First-principles data

indium tungsten oxide (In₆WO₁₂) (No. 148) | PET-OMat-S (machine-learned potential) (remark: without LO-TO splitting) | top zone-centre optical mode 775 1/cm
intermetallic AgPt₂Zn (No. 119) | PET-OMat-S (machine-learned potential) (remark: without LO-TO splitting) | top zone-centre optical mode 178 1/cm
LaCoP (I41md), -1.6% biaxial strain in the (001) plane | PBEsol | electronic DOS in a window of about ±0.2 eV centered on the Fermi energy 0.943 states/eV per atom | strain energy 5.482 meV atom⁻¹ | average in-plane stress (tensile positive) -3.151 GPa
In3AlN3As (Pmm2) | PBEsol | average volume per atom 16.8 Å³ per atom
Li2SnSTe2 (P3m1) | PBEsol | average volume per atom 22.9 Å³ per atom
GaZr₂C MAX phase | r2SCAN (remark: doubtful) | basal-plane ρ_e-ph at 300 K 21.01 uOhm cm | ρ_ph(300 K) along c 116.2 uOhm cm | λ 0.395 | electron mean free path at 300 K 7.214 nm
ErFe2Si2 (I4/mmm) | PBEsol+SOC | highest spin magnetic moment among all atomic sites 2.444 Bohr magnetons | largest single-atom μ_orb (magnitude) 3.306 Bohr magnetons
GaTlSSe (No. 186), (0001) biaxial strain, ε = +1.2% | rVV10 | (0001) out-of-plane strain -0.862 %
TiSiC₂ (No. 156), pressure: 3 GPa | HSE06 | relative volume change -1.433 %
germanium(IV) chloride (GeCl₄) (No. 15), pressure: 3 GPa | rVV10 | calculated bandgap energy 3.33 eV
LuSbO₄ (No. 65) | LMBJ | conduction-band effective mass 0.39 m_0
intermetallic Ta₂W₂Ru (No. 12) | vdW-DF-C09 | electronic DOS in a window of about ±0.2 eV centered on the Fermi energy 0.728 states/eV per atom